First-principles data

[rev-vdW-DF2] elementary step CH3N(CH)CH2* + * → CH3NCH2* + CH* on Al-terminated Ni2Al3(10-11) (remark: not checked against measurements): reaction energy for separately adsorbed reactants and products = -1.40 eV
[r²SCAN on r²SCAN+rVV10 geometries] hydrogen-free silicon oxycarbide glass with 9 atomic percent carbon (simulated as Si42C10O64), reaction Si-C + H2S → Si-SH + H-C of one molecule with one Si-C bond, at one 1.88 Å bond picked as typical, with the attacked Si bonded to 2 O and 2 C, and the leaving C to 4 Si at angles of 87°, 109° and 139° to the bond (remark: the same calculation in r2SCAN+rVV10 missed its lab check on reaction energies; the glass is a bond-switching model): energy of reaction from the separated gas molecule and glass, negative when energetically favored = 1.57 eV
[r²SCAN+rVV10//rev-vdW-DF2] Co(CH2CHCH2)(CO)3(ads) → Co(CO)3(ads) + CH2CHCH2(ads) on mixed-terminated (Co/Si) CoSi2(110) (remark: this method puts whole depositions too far uphill; an adsorbed state has a lower form, perhaps behind a barrier): reaction energy for separately adsorbed reactants and products = -3.02 eV
[RPBE//rev-vdW-DF2] H2O* → OH* + H* on Si-terminated HfSi(210) (b < c < a) (remark: not checked against measurements): reaction energy for separately adsorbed reactants and products = -0.45 eV
[optB88-vdW//rev-vdW-DF2] SiH2Cl2* ⟶ SiHCl2* + H* on a 8.9 nm⁻² Cl-precovered, Si-terminated IrSi(011) surface (b < a < c), 1.57 nm² cell (remark: not checked against measurements; the layer rearranges into a higher form than its reference, and a lower one may exist; an adsorbed state may be short-lived): reaction energy for separately adsorbed reactants and products = -0.33 eV
[optB88-vdW//rev-vdW-DF2] HCOOH* → CHOH* + O* on acac-precovered Rh(111) (1.9 acac/nm²), 1.57 nm² cell, acac: acetylacetonate (remark: not checked against measurements): reaction energy for separately adsorbed reactants and products = 0.26 eV
[HSE06-D3(BJ)//r²SCAN+rVV10] hydroxylated (101) surface of α-cristobalite SiO2, 4.9 OH nm⁻², all single silanols, reaction O-Si(OEt)3* → O-SiH(OEt)2* + MeCH=O (β-hydride elimination; following O-H* + Si(OEt)4 → O-Si(OEt)3* + EtOH; the grafted Si is bonded to one O of the surface), 1.63 nm² cell (remark: not checked against measurements): energy change of reaction, final state = separated products = 2.33 eV, reaction energy to the adsorbed products, before desorption = 1.95 eV, desorption energy of the gaseous product = 0.39 eV
[r²SCAN+rVV10] F-terminated Si(100)-(2×1) (one F per dimer atom), etch step (*O)(*Si)(*SiF)SiF + F2(g) → (*O)(*SiF)SiF2 + *SiF (F2 breaking the Si-Si back bond; O inserted in one of its back bonds), 1.18 nm² cell (remark: not checked against measurements): relative energy of the product (separated reactants = 0) = -7.83 eV
[RPBE//rev-vdW-DF2] reaction ZrF4* + Si* → ZrF3* + SiF* on Si-terminated ZrSi2(021) (axes c < a < b) (remark: this method puts whole depositions too far uphill): reaction energy for separately adsorbed reactants and products = -0.49 eV
[optB88-vdW//rev-vdW-DF2] reaction Hf(MeCp)2(NH2)* + H* → Hf(MeCp)(NH2)* + MeCpH* on Hf/N-terminated HfN(100), MeCpH: 1-methylcyclopentadiene (remark: this method puts whole depositions too far uphill): reaction energy for separately adsorbed reactants and products = 0.07 eV
[r²SCAN+rVV10] bare GaP(110), etch step (*Br)(*P)GaBr2 → the surface without it + GaBr3(g) (GaBr3 leaving; once the site has reacted with 3 Br2), 1.25 nm² cell (remark: not checked against measurements): ΔE_rxn including desorption of the products = 1.14 eV
[rev-vdW-DF2 on r²SCAN+rVV10 geometries] hydrogenated amorphous silicon (a-Si:H) containing 10% hydrogen (H12Si108 supercell), reaction Si-H + CH3OH → Si-OCH3 + H2 of one molecule with one Si-H bond, at one 1.5 Å bond picked as typical, with the attacked Si bonded to H at 1.50, Si at 2.38, Si at 2.39 and Si at 2.41 Å, and the leaving H to 1 Si (remark: the same calculation in r2SCAN+rVV10 missed its lab check on reaction energies; a learned potential made the glass; some cells of the glass have a lower form): final-state energy relative to the free reactant molecule and pristine glass (by-product in the gas phase, negative if exoergic) = 0.11 eV
[RPBE//r²SCAN+rVV10] CuCl (110) surface, ligand transfer Cl* + Hdmae → dmae* + HCl (dmae = 2-dimethylaminoethoxide), which hands dmae to a top Cu atom (originally bonded to 3 Cl), 1.60 nm² cell (remark: not checked against measurements; the whole slab distorted, so it may not be the real surface): reaction energy from the separated reactants to the adsorbed products, before desorption = 1.91 eV, energy of the separated products relative to the separated reactants, in the most stable surface configuration found = 1.11 eV
[optB88-vdW//rev-vdW-DF2] the reaction SiH2Cl2* → SiH2Cl* + Cl* on Ni-terminated δ-Ni2Si(100) (axes b < a < c) precovered with 5.7 CO per nm², 1.05 nm² cell (remark: not checked against measurements; the layer rearranges into a higher form than its reference, and a lower one may exist; an adsorbed state may be short-lived): reaction energy for separately adsorbed reactants and products = -0.07 eV
[r²SCAN+rVV10//rev-vdW-DF2] the reaction Pt(CH3)2(cod)* → Pt(CH3)(cod)* + CH3* on Pt(111), cod: 1,5-cyclooctadiene (remark: this method puts whole depositions too far uphill): reaction energy for separately adsorbed reactants and products = -0.64 eV
[PBE0-D3(BJ) on r²SCAN+rVV10 geometries] BPSG dielectric containing three boron and two phosphorus atoms per 14 silicon atoms (represented by Si28B6P4O75), reaction Si-O + HBr → Si-Br + H-O of one molecule with one Si-O bond, at one 1.63 Å bond picked as typical, with the attacked Si bonded to 4 O, and the leaving O to 2 Si at an angle of 141° to the bond (remark: the same calculation in r2SCAN+rVV10 missed its lab check on reaction energies; the glass is a bond-switching model): energy of reaction from the separated gas molecule and glass, negative when energetically favored = 0.87 eV
[RPBE//rev-vdW-DF2] Ta(CH3)NCl2* decomposition to Ta(CH3)Cl2* + N* on the N termination of ε-TaN(10-11) (remark: this method puts whole depositions too far uphill): reaction energy for separately adsorbed reactants and products = 0.75 eV
[PBE0-D3(BJ) on r²SCAN+rVV10 geometries] amorphous phase of LaAlO3, reaction Al-O + H2 → Al-H + H-O of one molecule with one Al-O bond, at one 1.78 Å bond picked for a low transition state, with the attacked Al bonded to 4 O, and the leaving O to 3 Al and 1 La at angles of 91°, 92° and 175° to the bond (remark: the same calculation in r2SCAN+rVV10 missed its lab check on reaction energies; a learned potential made the glass; other bonds change too; the search is unsure in glasses with a metal; the attacked bond doesn't fully break): energy of reaction from the separated gas molecule and glass, negative when energetically favored = 0.32 eV
[rev-vdW-DF2//r²SCAN+rVV10] a-Si3N4 (NH2 areal density = 4.3 nm⁻², NH areal density = 4.3 nm⁻²), etch step (*N)3Si(NH2) + HF(g) → (*N)3SiF + NH3(g) (HF replacing NH2, with a neighbouring group of the surface as the proton's relay), at the Si that starts bonded to N at 1.73, N at 1.73, N at 1.79 and N at 1.79 Å, whose 1.73 Å bond breaks, 1.16 nm² cell (remark: not checked against measurements; its edge-sharing tetrahedra may be unusually reactive; one patch of a glass that a learned potential made; one site of one small amorphous model; the surface is metastable, as it has a lower form): net energy change from isolated reactants to isolated products = -0.99 eV, reaction energy from separated reactants to adsorbed products = -1.28 eV, desorption energy of the gas-phase product = 0.30 eV
[r²SCAN+rVV10//rev-vdW-DF2] reaction of adsorbed Al(CH3)2 with adsorbed CuI to form adsorbed Al(CH3)2I and an adsorbed copper atom on Al/Cu-terminated η2-CuAl(001), with cell axes ordered b < c < a (remark: this method puts whole depositions too far uphill): reaction energy for separately adsorbed reactants and products = 0.40 eV
[RPBE//rev-vdW-DF2] the reaction Si2H6* → SiH3SiH2* + H* on Si-terminated PtSi(011) (axes b < a < c) precovered with 5.1 F per nm², 1.58 nm² cell (remark: not checked against measurements; it may split as it lands): reaction energy for separately adsorbed reactants and products = 0.16 eV
[RPBE//rev-vdW-DF2] Ru(0001) surface step HCHO(a) → HCO(a) + H(a) (1.9 MeCp/nm² preadsorbed), 1.59 nm² cell (remark: not checked against measurements; an adsorbed state may be short-lived): reaction energy for separately adsorbed reactants and products = -0.50 eV
[HSE06-D3(BJ)//r²SCAN+rVV10] Si0.5Ge0.5(100)-(2×1) slab with every dimer atom bonded to a single F, etch step (*Ge)GeF3 + H(g) → *Ge• + GeHF3(g) (H• breaking the last Ge-Ge back bond; once the site has reacted with 2 F2), 1.22 nm² cell (remark: not checked against measurements; its electronic state is in doubt; one random arrangement of the alloy): reaction energy from the separated reactants to the adsorbed products, before desorption = -1.76 eV, product desorption energy = 0.60 eV
[r²SCAN+rVV10] Si30B8O72 model of borosilicate glass with four B for every 15 Si, reaction Si-O + H2 → Si-H + H-O of one molecule with one Si-O bond, mean over 3 typical bonds (remark: this method missed its lab check on reaction energies; the glass is a bond-switching model): energy of reaction from the separated gas molecule and glass, negative when energetically favored = 1.39 eV